DFT results

At the r2SCAN level, MoAl2O6 (#136) shows a bulk modulus B_0 of 234 GPa.
According to r²SCAN+rVV10, HoOF (#166) has a bulk modulus B_0 of 163 GPa.
According to r2SCAN, CoBO3 (#14) has a bulk modulus B_0 of 269 GPa.
According to r2SCAN, KCuSe (P63/mmc) has a bulk modulus B_0 of 40 GPa.
According to r2SCAN, SrB6O10 (#1) has a bulk modulus B_0 of 164 GPa.
According to r2SCAN, Gd2Os3Ir6B6 (P6/mmm) has a bulk modulus B_0 of 258 GPa.
According to r2SCAN, In2Y4O (#139) has a bulk modulus B_0 of 72 GPa.
According to r2SCAN, ordered BaMg0.5Zn0.5Ge (#115) has a bulk modulus B_0 of 35 GPa.